DFT results

Calculations on RbBa2Cr2Cl11 in I4/mmm with r2SCAN+U+rVV10 shifted to the HSE06 gap yield an energy at which direct absorption first reaches 1 per micrometre of 4.03 eV, a computed absorption edge offset above Eg of 0.14 eV, an energy at which direct absorption first reaches 10 per micrometre of 4.48 eV, an α_dir(589 nm) of 0.00 per μm and a limiting efficiency of a 0.5-micrometre-thick solar cell based on the direct absorption spectrum of 0.0 %.

Calculations on CH6CaN2O10Re2 in P-1 with r2SCAN+rVV10 yield a nearest-neighbour O–H distance of 0.97 Å, a nearest-neighbour N–H distance of 1.01 Å, a nearest-neighbour C–O distance of 1.27 Å, a nearest-neighbour Re–O distance of 1.72 Å and a nearest-neighbour Ca–O distance of 2.36 Å.

Calculations on Ag3Mn3VS8 in R-3m with r2SCAN meta-GGA yield a crystal density of 4.84 g/cm³.

Calculations on EuAu5Ga in I-4m2 with r2SCAN meta-GGA yield a europium site moment of 6.76 Bohr magnetons.